Calculated properties

## CaLaZnNbN₄ (I4̄)
DFT-HSE06 results
calculated band gap: 3.21 eV